First-principles data

| Crystal | Symmetry | Case | Theory | Remark | Result |
|---|---|---|---|---|---|
| LaF3(0001) | - | ligand transfer F* + SiHCl3 → Cl* + SiHFCl2, which hands Cl to a top La atom (originally bonded to 9 F), 1.33 nm² cell | ωB97M-V//r²SCAN+rVV10 | not checked against measurements; other bonds change too | adsorption energy before reaction (negative if bound) -0.81 eV; ΔE_rxn (separated reactants → separated products) -0.70 eV; reaction energy with products still adsorbed, relative to the separated reactants -1.25 eV; energy of the desorbed gaseous product relative to its adsorbed state 0.55 eV |
| gas-phase reaction of RhCl3 with N2H4 giving the oxidative-addition product Rh(NH2)2Cl3 | - | - | ωB97X-D3(BJ) | - | reactive nitrogen–nitrogen bond length in the second reactant 1.42 angstrom; Mayer bond order of the reacting N–N bond in the second reactant 1.08; Hirshfeld charge q(N) at the reaction centre of the second reactant -0.23 e |
| germanium dangling bond back-bonded to three germanium atoms near the interface of GeO2 with Ge(001) | - | 1.5 Å into the Ge from interface 2, total charge 0, reaction: Ge• + H2O → Ge-OH + H | RPBE | one path at one site in one model; the end is hardly a minimum; the climb out of an intermediate well exceeds this barrier; more than one step, with one saddle converged; no saddle lies above both ends; not checked against measurements | reverse barrier 0.00 eV |
| sinoite (Si2N2O) | - | complex formed by an O-on-N antisite and an Al-on-Si substitution, charge +1, spin 1/2, about C1 symmetry, nucleus: Al with 2 O at 1.67 to 1.85 Å and 2 N at 1.78 to 1.90 Å, part of the defect, 1.9 Å from the atom with the most spin | DD-PBE0 on HSE06 geometries | - | e²qQ/h of ²⁷Al -15.0 MHz; Voronoi atomic spin population ρ -0.005 electrons |
| amorphous Y2Si2O7 network | - | reaction Si-O + HF → Si-F + H-O of one molecule with one Si-O bond, at one 1.57 Å bond picked for a low transition state, with the attacked Si bonded to 4 O, and the leaving O to 1 Si and 2 Y at angles of 125° and 140° to the bond | transition-state theory on r²SCAN+rVV10 | not checked against measurements; a learned potential made the glass; other bonds change too; may be several orders of magnitude too high; the search is unsure in glasses with a metal; the highest of 2 saddles; the attacked bond doesn't fully break; no tunnelling or back reaction | log10 per-bond rate (s⁻¹, equilibrated with 1 bar of gas, 25 °C) 5.5 |
| diamond (C) | - | complex formed by a C interstitial and a substitutional As dopant, charge +2, spin 1/2, about Cs symmetry, nucleus: C with 4 C at 1.48 to 1.58 Å, 2.2 Å from the atom with the most spin, mean of 2 alike | r²SCAN on HSE06 geometries | - | Voronoi atomic spin population ρ 0.019 electrons |
| bond scission in Mo(C6H6)(CO)3* to give Mo(CO)3* and C6H6* on Mo(110) with a pre-existing NH adlayer of density 9.1 nm⁻² | - | 1.75 nm² cell | RPBE//rev-vdW-DF2 | counts from the reactant's rearranged layer; the top may be too high, as its layer is in a higher form than the reactant's; only an estimate, as no saddle converged | ETS − E(gas-phase reactant) 1.19 eV |
| the aqueous equilibrium [B(C6H5O2)(OH)2] ⇌ [B(C6H4O2)(OH)2]⁻ + H⁺ | - | ligand, in any protonation state: catecholate | ωB97M-V/SMD//B3LYP-D4 with no outer waters and a literature proton hydration energy | this method missed its lab check; the method's mean absolute error on like measurements is 4.1 log units | −log Ka at 25 °C 1.4; standard reaction Gibbs energy at 25 °C 8.2 kJ/mol |
| Al3Ir | P63/mmc | free-standing 0.56 nm diameter [10-10] nanowire, 12 atoms per repeat, as Al9Ir3 | PBEsol on rescaled r²SCAN geometries | this method missed its lab check on elements' work functions; partly reconstructed from the ideal cut; counted from a Fermi level inside its gap | Φ 4.18 eV |
| the reaction Hf(NH3)Cp2Cl2* → Hf(HCl)(NH2)Cp2Cl* on Hf/N-terminated HfN(100) | - | - | harmonic transition-state theory on r²SCAN+rVV10//rev-vdW-DF2 | the same calculation in rev-vdW-DF2 missed its lab check on barriers; the barrier may be far too high, as the path may not begin at the reactant's lowest pose; only an estimate, as no saddle converged | log10 of the forward rate constant in s⁻¹ at 200 °C -7.6; log10 of the forward rate constant in s⁻¹ at 300 °C -4.0; log10 of the forward rate constant in s⁻¹ at 400 °C -1.4 |
| H at an interstitial site in amorphous In-Ga oxide (In:Ga = 2:1 at. ratio) | - | 180-atom sample no. 6 | r²SCAN + transition-state theory | a learned potential made the glass; the activation energy is too high, to judge by measurements | log10 D (cm²/s) at 100 °C, q = +1 -19.1; log10 D (cm²/s) at 200 °C, q = +1 -15.2; log10 D (cm²/s) at 300 °C, q = +1 -12.7; log10 D (cm²/s) at 400 °C, q = +1 -11.0 |
| gaseous CHF2CHF | - | name: 1,2,2-trifluoroethyl radical | G0W0@ωB97X-D3(BJ)//ωB97X-D3(BJ) | not checked against measurements | IE of occupied level 1, numbered from the top with degenerate levels merged 10.0 eV; IE of occupied level 2, numbered from the top with degenerate levels merged 13.5 eV; IE of occupied level 3, numbered from the top with degenerate levels merged 15.2 eV; IE of occupied level 4, numbered from the top with degenerate levels merged 15.3 eV; IE of occupied level 5, numbered from the top with degenerate levels merged 16.0 eV; IE of occupied level 6, numbered from the top with degenerate levels merged 16.4 eV |
| InGaZnO4 (amorphous, low density, 4.75 g/cm³) | - | O atom (of those within 4 Å) whose 1s level changes most at an O vacancy (charge +2) | r²SCAN ΔSCF | not checked against measurements; a learned potential made the glass; without the cell's charged background, about 0.2 eV higher per unit of positive charge; some sites aren't minima in HSE06; some sites include a lasting rearrangement of the glass | site-averaged O 1s CLS (36 sites, site BE minus mean O BE in the defect-free film) 0.51 eV; Eb(O 1s, lowest of 36 sites) − Eb(O 1s, defect-free film mean) -0.29 eV; ΔBE(O 1s) relative to the O mean in the defect-free film (max of 36 sites) 1.13 eV; average O 1s BE shift for the 5 sites with 2 In and 1 Ga nearest neighbors (vs. the O mean in the defect-free film) 0.25 eV |
| one Au atom dissolved in the fluorosilicate dielectric (SiOF) with 7% F | - | charge +1, Fermi level at mid-gap, mean over cells' lowest sites | r²SCAN+rVV10 on r²SCAN geometries | not checked against measurements; the glass is a bond-switching model | solution energy with bulk gold as the reference state 3.08 eV; solution energy relative to a free gold atom -0.74 eV |
| wurtzite AlN | P63mc | complex formed by a Zn-on-Al substitution and a Be-on-Al substitution, charge +1, spin 3/2, about Cs symmetry, nucleus: Al with 4 N at 1.87 to 1.89 Å, 1.89 Å from the atom with the most spin | r²SCAN on HSE06 geometries | a lower, rearranged state exists; a state with opposed spins is lower; the ground state is unsure | e²qQ/h of ²⁷Al 3.97 MHz; Voronoi atomic spin population ρ -0.004 electrons |
| gaseous Pt(MeCp) | - | name: (methylcyclopentadienyl)platinum | binary-encounter-Bethe (BEB) theory on G0W0 levels//ωB97X-D3(BJ) | not checked against measurements | total ionisation cross section σ_ion for 8 eV electrons 0.261 Å²; total ionisation cross section σ_ion for 10 eV electrons 1.87 Å²; total ionisation cross section σ_ion for 12 eV electrons 3.79 Å²; total ionisation cross section σ_ion for 15 eV electrons 6.98 Å²; total ionisation cross section σ_ion for 20 eV electrons 12.2 Å²; total ionisation cross section σ_ion for 30 eV electrons 19.2 Å² |
| amorphous In-Ga oxide (In:Ga = 1:2) | - | O atom (bonded to 4 In at 2.12 to 2.23 Å), defect-free, quenched sample 4 | r²SCAN with semicore states | such values missed their lab check; a learned potential made the glass | ¹⁷O NMR quadrupolar coupling parameter C_Q 2.13 MHz |
| encounter complex in the gas-phase protolytic reaction of TaBr5 with CH3SH yielding Ta(CH3S)Br4 and HBr | - | singlet | PBE0-D3(BJ)//ωB97X-D3(BJ) | not checked against measurements | ΔH(298 K) relative to separated reactants -76.1 kJ/mol |
| an O vacancy near the interface of amorphous HfO2 on amorphous InGaZn4O7 | - | 0.6 Å into the amorphous InGaZn4O7 from interface 1 | HISS | one site in one model; one charge is only metastable; the defect moves or rebonds away from this site; a lower state of another sort isn't counted; a lower structure may be missing; the same calculation in HSE06 missed its lab check | (+2/+1) charge transition level above the a-InGaZn4O7 VBM 4.60 eV |
| non-crystalline In-Zn oxide of metal composition In:Zn = 5:1 | - | O atom (of a hydroxyl; neighbours In at 2.18 Å (which has 4 O), In at 2.32 Å (6 O), In at 2.32 Å (6 O); H at 0.979 Å; 0.98 Å from the defect) at interstitial H (charge -1; as a hydroxyl; nearest metals In at 2.4 Å, In at 2.7 Å, In at 2.8 Å, In at 2.8 Å and Zn at 3.2 Å) | r²SCAN | not checked against measurements; a learned potential made the glass; it may ionize in a larger cell; metals trap two of the electrons, and in HSE06 such forms are almost never as stable as charge +1; includes a lasting rearrangement of the glass; without the cell's charged background, about 0.2 eV higher per unit of positive charge; with the core hole its sign may differ | initial-state O 1s core-level binding energy shift relative to the O average in the defect-free film 1.59 eV; initial-state contribution to the O 1s binding energy shift, referenced to the same atom with no defect present 1.07 eV |
| excess boron atom in a-Ti35Al15N50 | - | in one cell, at the highest saddle of the easiest endless path, with nearby atoms N 1.37, Ti 2.00, Ti 2.06, Ti 2.18, Ti 2.40 Å away, without zero-point energy | RPBE on rescaled r²SCAN geometries | not checked against measurements; a most stable site has a host atom moved to another place, and a lower one may have been missed; for H in metallic glasses such barriers are mostly above the measured ones; a learned potential made the glass | diffusion activation energy 2.51 eV |
| AlClI2 adsorbed on Al-terminated D023-ZrAl3(110) | - | - | rev-vdW-DF2 | some starts fell apart, so it may be short-lived | vibrational zero-point energy change accompanying adsorption 0 eV; net QTAIM charge on the adsorbate -1.24 e; ΔΦ upon adsorption (1 adsorbate per 1.47 nm²) 0.27 eV; wavenumber of the stiffest harmonic adsorbate mode 302 cm⁻¹ |
| HfZrO4 | Pc | complex formed by a Ti-on-Hf substitution and a F-on-O substitution, polar orthorhombic phase, Hf and Zr in alternate (001) planes, charge -1, spin 1, on the O site with 2 Hf and 1 Zr at a mean 2.11 Å, about C1 symmetry, nucleus: Hf with 7 O at 2.06 to 2.22 Å, 3.38 Å from the atom with the most spin | PBEsol on HSE06 geometries | - | Voronoi atomic spin population ρ 0.018 electrons |
| interstitial H in amorphous In-Ga-Mg oxide (In:Ga:Mg = 1:1:1) | - | 154-atom sample no. 1 | DD-PBE0 + transition-state theory with r²SCAN prefactors | a learned potential made the glass; the activation energy is too high, to judge by measurements on In-Ga-Zn oxides; corrected for the glass's own relaxation | log10 D (cm²/s) at 100 °C, q = +1 -19.8; log10 D (cm²/s) at 200 °C, q = +1 -15.7; log10 D (cm²/s) at 300 °C, q = +1 -13.0; log10 D (cm²/s) at 400 °C, q = +1 -11.2 |
| sixfold-coordinated site on GaF3(01-12) | - | reaction Ga* + 3 F* + 2 CH3OH(g) → Ga vacancy + GaF(OCH3)2(g) + 2 HF(g) at a top Ga atom (originally bonded to 6 F), 2.01 nm² cell | HSE06-D3(BJ)//r²SCAN+rVV10 | r2SCAN+rVV10 missed its lab check on which materials etch | ΔE_overall per atom removed 4.56 eV |
| alpha-Al2O3 | - | Ir interstitial, in its lowest form at each charge | DD-r²SCAN | not checked against measurements | trace of the relaxation volume tensor for q = +1, EF at the VBM 19.6 Å³; Ω_rel for q = +1 with EF at the conduction-band minimum 27.7 Å³; biaxial strain coefficient of the formation energy ((001) plane, tensile strain positive) in charge state +1, Fermi energy at the valence-band maximum -372 meV/%; dE_f/dε for uniaxial stress ∥ [100] (ε > 0 in tension, q = +1, EF = E_VBM, min. over orientations) -174 meV/%; max. dE_f/dε over orientations (uniaxial stress ∥ [100], tensile ε > 0, q = +1, EF = E_VBM) -104 meV/% |
| cubic CuI | F-43m | in tension along [100], other stresses relaxed | r²SCAN | past the first instability in r2SCAN | relative change in volume ΔV/V0 under 60% tensile strain 28.8 %; relative change in volume ΔV/V0 under 62.5% tensile strain 30.7 %; relative change in volume ΔV/V0 under 65% tensile strain 32.8 %; relative change in volume ΔV/V0 under 67.5% tensile strain 34.4 %; relative change in volume ΔV/V0 under 70% tensile strain 35.8 % |
| the gas-phase protolysis Ni(CH3O)Cl + CH3OH → Ni(CH3O)2 + HCl | - | - | collision-limit rate theory on r²SCAN-D4//ωB97X-D3(BJ) | the same calculation in ωB97M-V missed its lab check on rates; no saddle was found, and the real rate may be far lower | common logarithm of an upper bound on the second-order rate coefficient in cm³ molecule⁻¹ s⁻¹ at 100 °C in the infinite-pressure limit -19.9; common logarithm of an upper bound on the second-order rate coefficient in cm³ molecule⁻¹ s⁻¹ at 200 °C in the infinite-pressure limit -18.0; common logarithm of an upper bound on the second-order rate coefficient in cm³ molecule⁻¹ s⁻¹ at 300 °C in the infinite-pressure limit -16.7; common logarithm of an upper bound on the second-order rate coefficient in cm³ molecule⁻¹ s⁻¹ at 400 °C in the infinite-pressure limit -15.8 |
| amorphous SrTiO3 network | - | reaction Ti-O + H2 → Ti-H + H-O of one molecule with one Ti-O bond, at one 1.98 Å bond picked for a low transition state, with the attacked Ti bonded to 5 O, and the leaving O to 3 Ti and 1 Sr at angles of 96°, 107° and 156° to the bond | r²SCAN+rVV10 | this method missed its lab check on reaction energies; a learned potential made the glass; other bonds change too; the search is unsure in glasses with a metal; reducing the cations instead may be far more favourable; the attacked bond doesn't fully break | reaction energy ΔE referenced to the isolated molecule and the bare glass, negative if favorable 0.24 eV |
| a-InGaZnO (In:Ga:Zn = 2:1:3) | - | O atom (bonded to 3 In and 1 Zn; 2.86 Å from the defect) at an O vacancy (charge +2; the missing O was bonded to 3 In and 1 Ga; nearest metals In at 2.2 Å, In at 2.3 Å, In at 2.5 Å, Ga at 2.6 Å and Ga at 3.1 Å) | r²SCAN | not checked against measurements; a learned potential made the glass; without the cell's charged background, about 0.2 eV higher per unit of positive charge; with the core hole its sign may differ | initial-state O 1s core-level binding energy shift relative to the O average in the defect-free film 0.20 eV; initial-state contribution to the O 1s binding energy shift, referenced to the same atom with no defect present 0.14 eV |
| rhombohedral LaAlO3 | R-3c | N on O's site next to interstitial H, in its lowest form at each charge | r²SCAN | rough, as the host's stress is far from linear; the pair may not be bound; not checked against measurements | trace of the relaxation volume tensor for q = -2, EF at the VBM 9.6 Å³; Ω_rel for q = -2 with EF at the conduction-band minimum 11.5 Å³; biaxial strain coefficient of the formation energy ((001) plane, tensile strain positive) in charge state -2, Fermi energy at the valence-band maximum -103 meV/%; dE_f/dε for uniaxial stress ∥ [100] (ε > 0 in tension, q = -2, EF = E_VBM, min. over orientations) -117 meV/%; max. dE_f/dε over orientations (uniaxial stress ∥ [100], tensile ε > 0, q = -2, EF = E_VBM) 35 meV/% |
| Si(100)-2×1 surface saturated with H–Si–Si–OH dimers, all oriented the same way within a row | - | Mo atom (in C12H31MoN4; bonded to 4 N, and to O of the surface) of reacted Mo(NtBu)2(NMe2)2 (turned into C12H31MoN4 (with H from the slab, on O)), coverage 0.42 per nm² | r²SCAN ΔSCF on r²SCAN+rVV10 geometries | not checked against measurements; the surface is metastable, as it has a lower form; other products may be lower; less sure for a transition metal in a compound | initial-state part of the Mo 3d5/2 shift (relative to Mo bonded to 4 N in gaseous Mo(NtBu)2(NMe2)2) 0.98 eV |